Computed values

r²SCAN run on Cu1 Pd2 Sc3 in P-3m1 finished: lattice constant a = 4.630 Å, lattice constant c = 11.38 Å
r²SCAN run on As2 W1 in C2/m, Ir substitutional on W, substitution level 1/12 finished: lattice constant a = 9.055 Å, lattice constant b = 3.428 Å, lattice constant c = 7.651 Å, mean distance from the doped site to its 11 nearest neighbours = 2.875 Å, change in volume per atom = 0.844 %
r²SCAN run on Ge1 Hf1 O4 in I41/a, Y substitutional on Hf, substitution level 1/4 finished: lattice constant a = 4.891 Å, lattice constant c = 10.69 Å, mean distance from the doped site to its 8 nearest neighbours = 2.317 Å, change in volume per atom = 3.122 %
HSE06 run on SrCu2O2 in I41/amd, Rh substituting for Cu, 1 in 12 finished: lattice constant a = 5.516 Å, lattice constant c = 9.781 Å, mean distance from the doped site to its 2 nearest neighbours = 2.011 Å, change in volume per atom = 0.523 %
HSE06 run on I6 Pb1 Th1 in P-31c, Se substitutional on I, substitution level 1/24 finished: lattice constant a = 7.845 Å, lattice constant c = 14.06 Å, mean distance from the doped site to its 2 nearest neighbours = 2.900 Å, change in volume per atom = -0.695 %
r²SCAN run on Ag1 Ba2 N1 Rh1 in P4/mmm, Au substitutional on Ag, substitution level 1/6 finished: lattice constant a = 5.766 Å, lattice constant c = 3.798 Å, mean distance from the doped site to its 8 nearest neighbours = 3.424 Å, change in volume per atom = -0.221 %
PBEsol run on Al1 In6 P1 Sb6 in P1, Pb substitutional on In (site 3 of 3), substitution level 1/12 finished: lattice constant a = 6.404 Å, lattice constant b = 7.829 Å, lattice constant c = 10.13 Å, mean distance from the doped site to its 4 nearest neighbours = 2.946 Å, change in volume per atom = 1.357 %
PBEsol run on Mo7 Pt3 W2 in Pm finished: lattice constant a = 5.569 Å, lattice constant b = 3.915 Å, lattice constant c = 8.800 Å